Computed values

[DFT-LDA] tetragonal CaAuCd3 (I4mm): mean density of states in a window of roughly ±0.2 eV centred on E_F = 0.508 states/eV per atom
[MN15-L] tetragonal FeAgNi (I4mm), on the lattice of FeRhNi: mean density of states in a window of roughly ±0.2 eV centred on E_F = 0.756 states/eV per atom, Fermi velocity averaged over the Fermi surface = 3.784 10⁵ m/s, spin polarisation in the vicinity of the Fermi level = -65.85 %, largest local spin magnetic moment μ_spin = 3.083 Bohr magnetons
[GGA-PBEsol] orthorhombic InAl2NSb2 (Imm2): mean density of states in a window of roughly ±0.2 eV centred on E_F = 0.103 states/eV per atom, Hill shear modulus = 31.44 GPa, Hill-averaged Young's modulus = 81.65 GPa, ν_H = 0.298, aggregate compressional wave velocity V_P = 4.630 km s⁻¹, polycrystalline transverse sound velocity = 2.482 km s⁻¹
[GGA-PBEsol] monoclinic ZnAu2Al (Cm): mean density of states in a window of roughly ±0.2 eV centred on E_F = 0.224 states/eV per atom, Fermi velocity averaged over the Fermi surface = 10.69 10⁵ m/s, Hill shear modulus = 31.07 GPa, Hill-averaged Young's modulus = 86.37 GPa, free-carrier plasma energy averaged over all directions = 7.099 eV, ⟨ρλ⟩ (orientational average) = 11.95 10⁻¹⁶ Ω m²